Simulation summary

## CuAu-I Ga0.5Al0.5As, niobium-on-gallium substitution (NbGa), alloy with ordered site occupancies
HSE06 results
highest stable charge state: 1 e
q_min (lowest stable charge state): 0.00 e

## amorphous gallium-zinc oxide (5:1 Ga:Zn), O atom (bonded to 2 Ga and 1 Zn; 3.09 Å from the defect) at interstitial H (charge -1; as a hydroxyl; nearest metals Zn at 2.2 Å, Ga at 2.6 Å, Ga at 2.7 Å, Ga at 2.8 Å and Ga at 2.9 Å)
LAK on r2SCAN geometries results
remark: such values missed their lab check; a learned potential made the glass; metals trap two of the electrons; includes a lasting rearrangement of the glass
¹⁷O quadrupole coupling constant (C_Q): 5.45 MHz

## AlOs (Pm-3m), vacancy-mediated beryllium diffusion, substituting for Os, as a complex with a vacant Os site
r2SCAN results
remark: not checked against measurements; an upper bound; activation energies built on it missed their lab check
3D migration barrier: 2.93 eV
peak energy of the highest impurity–vacancy exchange step, measured from the most strongly bound impurity–vacancy pair: 2.57 eV

## one Cl atom on free-standing graphene with a 21.8° tilt boundary of pentagons and heptagons
rev-vdW-DF2 on r2SCAN+rVV10 geometries results
remark: r2SCAN+rVV10 missed the one such barrier measured; bonds of the sheet break open; partly strain, at r2SCAN+rVV10's lattice constant
energy of the penetration transition state with respect to the isolated atom: 7.07 eV
E_TS for penetration relative to ½ Cl2: 8.49 eV
saddle-point energy for passage through the sheet, relative to the pristine-sheet adatom: 8.14 eV

## Bi/Rh(100) (single adatom)
RPBE results
remark: the same calculation in r2SCAN+rVV10 missed its lab check on metal adatoms
adatom adsorption energy, E_ads = E(slab+atom) − E(slab) − E(atom): -4.195 eV

## O-vacancy defect in an a-In-W-O film composition of In:W = 5:1 (atomic), site-averaged
DD-PBE0 + transition-state theory with r2SCAN prefactors results
remark: a learned potential made the glass; not checked against measurements
log10 vacancy hopping rate [s⁻¹], lowest-E_a jump, charge +2, 100 °C: 4.0
log10 vacancy hopping rate [s⁻¹], lowest-E_a jump, charge +2, 250 °C: 6.5
log10 vacancy hopping rate [s⁻¹], lowest-E_a jump, charge +2, 400 °C: 7.9

## Al7BN8 (Cm), silver-on-aluminum substitution (AgAl), alloy with ordered site occupancy, 4b crystallographic site with 4 adjacent nitrogen atoms, 1.90 Å away on average
r2SCAN results
remark: this charge state isn't settled
Bader charge of the Ag atom in charge state +1: 0.70 e
Bader charge of the Ag atom in charge state 0: 0.63 e

## 5-atom bismuth cluster on the (111) surface of silver, most stable structure located, not reacted with the substrate
PBEsol results
remark: the same calculation in r2SCAN+rVV10 missed its lab check
energy per atom to break the cluster up completely into isolated adatoms on the surface: 0.44 eV
dissociation energy for loss of one atom as an isolated adatom: 0.37 eV
E_b/n relative to isolated gas-phase atoms (positive = bound): 3.24 eV
fragmentation energy into adsorbed clusters of 3 and 2 atoms: 0.41 eV